Computed values

MgMnBi$_2$S$_4$Br$_2$ (C2/m, #12), (100)-oriented surface, film 12.5 angstroms in thickness | DFT-HSE06 (remark: not the ground state) | magnetization M: 0.5 μ_B/atom
TiVFeCo (F$\bar{4}$3m, #216), (110)-oriented surface, film 6.1 angstroms in thickness | DFT-r2SCAN (remark: doubtful) | magnetization M: 0.1 μ_B/atom
Ti$_2$Ag (P2/m, #10) | DFT (LDA) (remark: doubtful) | magnetization M: 0.0 μ_B/atom
Cu$_2$MoBr$_6$ (R$\bar{3}$, #148), sheet, 1L | HSE03 | magnetization M: 0.2 μ_B/atom
Fe$_4$CoPt (P2/m, #10) | DFT-r2SCAN | magnetization M: 2.3 μ_B/atom
MgSc$_2$Mn (P4/mmm, #123), (110)-oriented surface, film 8.9 angstroms in thickness | DFT-PBEsol | magnetization M: 0.5 μ_B/atom
CrP4, (001) film, about 11 Å thick | DFT (LDA) | magnetization M: 0.1 μ_B/atom
FeRhPdZn (F$\bar{4}$3m, #216), (110)-oriented surface, film 8.4 angstroms in thickness | DFT-PBEsol | magnetization M: 1.0 μ_B/atom
Co2NiCu2 (R-3m), (10-11) surface, 4.3 Å film | DFT-r2SCAN | magnetization M: 0.9 μ_B/atom
NaMn$_3$O$_6$ (C2/m, #12), (010)-oriented surface, film 8.4 angstroms in thickness | DFT-HSE06 | magnetization M: 1.0 μ_B/atom
silver nickel oxide (AgNiO$_2$), (100) film, thickness ≈ 10 Å, indices referred to the ordered cell, Se substituted for the outermost O | HISS (remark: doubtful: the k-mesh, or the interpolation on it, may be too coarse) | magnetization M: 0.3 μ_B/atom
triiron aluminide (Fe$_3$Al), (10-10) film, ~9 Å thick ({10-10} of the parent hexagonal lattice), outermost Fe replaced by Mn | DFT-r2SCAN | magnetization M: 1.9 μ_B/atom